Computed values

## ordered Hf$_{0.75}$Ti$_{0.25}$O$_{2}$ (P4/mmm), at 20 gigapascals
PBE results
remark: doubtful
effective mass of electrons: 1.44 m0

## CoNi$_{3}$Si$_{8}$ (Pmmm)
PBEsol results
d$_{max}$ from Co to its first coordination shell: 2.310 angstrom

## SnSi2O6 (C222)
PBE results
remark: doubtful: it includes the strain energy of another functional's geometry
ΔH$_{f}$: -2.23 eV/atom

## OPb, atomically thin sheet, uniaxial strain ε$_{yy}$ = +1.5%, y in-plane and ⊥ shortest lattice vector
PBE results
ionisation energy: 4.52 eV

## MnOTeZn (P3m1), -2% equibiaxial strain in (0001)
CHGNet 0.3.0 (machine-learned potential) results
remark: doubtful: it relaxed to a cell whose proportions differ from the given one's by over 8%
mean atomic volume: 20.1 Å^3/atom

## MoS$_{4}$Ti (Cmmm)
GFN1-xTB (tight binding) results
mean atomic volume: 19.0 Å^3/atom

## AlAsGaSb (P3m1), -1.6% equibiaxial strain in (0001)
PBE results
lowest Γ-point phonon frequency excluding acoustic modes (imaginary reported as negative): 49.05 cm-1

## ordered W$_{0.5}$Mo$_{0.5}$O$_{3}$ (P4mm), -1% equibiaxial strain in (001)
PBEsol results
ε$_{⊥}$ (normal to the (001) plane): 1.018 %

## Ge3Si3N8 (R3), +1.5% uniaxial strain along [0001]
PBE results
total energy per atom referenced to zero strain: 2.903 meV atom⁻¹
uniaxial stress (tension positive): 5.975 GPa

## cubic HfO$_{2}$
r²SCAN results
remark: doubtful: it includes the strain energy of another functional's geometry
ΔH$_{f}$: -3.72 eV/atom
expt.: HfO2 (monoclinic, P21/c): formation enthalpy = -1144.7 kJ/mol, or -3.9547 eV/atom (298 K)

## PtSnTe$_{4}$ (P$\bar{3}$m1)
LDA results
density of electronic states g(E) within roughly 0.2 eV on either side of the Fermi level: 0.482 states/eV per atom

## InAlP2 (R3m), +1% biaxial strain in the (0001) plane
PBE results
a: 4.090 angstrom
lattice parameter c: 79.16 angstrom
density: 3.540 g/cm^3
⟨d$_{NN}$⟩: 2.450 angstrom
shortest In–neighbor distance in the first coordination shell: 2.538 angstrom
d$_{max}$ from In to its first coordination shell: 2.586 angstrom

## CsRbCu2Hf2N4 (I-42m), +0.5% biaxial strain in the (001) plane
HSEsol results
calculated band gap: 1.15 eV

## HfNb$_{3}$O$_{8}$ (Cmmm), -0.8% strain applied along the [100] axis
PBEsol results
mean atomic volume: 11.8 Å^3/atom

## YbSe (Fm-3m), on the lattice of YbS
PBE results
remark: 4f levels left out
hole conductivity effective mass (directional harmonic mean): 0.308 m0

## ordered GaTe$_{0.25}$Se$_{0.75}$ (P3m1), -0.5% equibiaxial strain in (0001)
PBE+D3(BJ) results
a: 3.841 angstrom
lattice parameter c: 16.09 angstrom
density: 5.196 g/cm^3
⟨d$_{NN}$⟩: 2.489 angstrom
shortest Te–neighbor distance in the first coordination shell: 2.617 angstrom
d$_{max}$ from Te to its first coordination shell: 2.617 angstrom

## Ag$_{5}$NiSn$_{2}$ (Pm), +2.4% equibiaxial strain in (100)
PBEsol results
d$_{max}$ from Ni to its first coordination shell: 3.195 angstrom
ε$_{⊥}$ (normal to the (100) plane): -2.604 %

## Li$_{2}$MgNi (P$\bar{4}$3m)
PBE results
maximum site-projected spin moment: 0.000 μB

## O$_{2}$Si (Cc)
PBE+D3 results
calculated band gap: 5.79 eV
expt.: O2Si (phase not stated): band gap = 9.0 eV (indirect)

## MgHf2Ti (Pmm2)
SevenNet-0 (machine-learned potential) results
bulk modulus B: 87 GPa

## GeMoSi$_{3}$Ta (Amm2), -1.5% equibiaxial strain in (001)
PBEsol results
d$_{max}$ from Mo to its first coordination shell: 2.704 angstrom
ε$_{⊥}$ (normal to the (001) plane): 0.691 %

## LiH (Fm-3m), +1.8% shear strain between [110] and [001]
r²SCAN results
calculated E$_{g}$^dir: 3.636 eV

## CdMg$_{2}$O$_{6}$Zn$_{3}$ (R3), -1.2% strain applied along the [0001] axis
HSE03 results
calculated E$_{g}$^dir: 2.725 eV

## MoO$_{2}$ (P$\bar{3}$m1)
SCAN results
calculated band gap: 0.00 eV

## BaSrHf2O6 (P4/mmm), +3% biaxial strain in the (110) plane
PBEsol results
mean atomic volume: 14.6 Å^3/atom

## Bi$_{3}$GaO$_{6}$ (R3)
MACE-MPA-0+D3(BJ) (machine-learned potential) results
G$_{H}$: 17.37 GPa
Young's modulus E in the Hill approximation: 48.99 GPa
elastic stiffness constant C$_{11}$: 159.6 GPa
elastic stiffness constant C$_{12}$: 132.1 GPa
elastic stiffness constant C$_{13}$: 63.37 GPa
elastic stiffness constant C$_{33}$: 83.87 GPa

## vesignieite (BaCu$_{3}$H$_{2}$O$_{10}$V$_{2}$) (C2/m)
PBEsol results
calculated band gap: 0.00 eV

## ordered W$_{0.25}$Mo$_{0.75}$S$_{2}$ (Imm2)
PBE+D3(BJ) results
hole conductivity effective mass (directional harmonic mean): 0.696 m0

## NbO$_{4}$Ti (P$\bar{4}$m2)
PBEsol results
mean atomic volume: 10.1 Å^3/atom

## ordered W$_{0.25}$Mo$_{0.75}$Se$_{2}$ (Pmm2), -1.5% equibiaxial strain in (010)
GFN1-xTB (tight binding) results
remark: doubtful: it relaxed to a cell whose proportions differ from the given one's by over 8%
effective mass of electrons: 0.77 m0

## η2-AlCu, -1.2% equibiaxial strain in (001)
LDA results
density of electronic states g(E) within roughly 0.2 eV on either side of the Fermi level: 0.196 states/eV per atom
total energy per atom referenced to zero strain: 3.403 meV atom⁻¹
mean biaxial stress (tension positive): -3.301 GPa

## GeSi$_{5}$ (Pmma), at 4.5 gigapascals
GFN1-xTB (tight binding) results
mean atomic volume: 21.3 Å^3/atom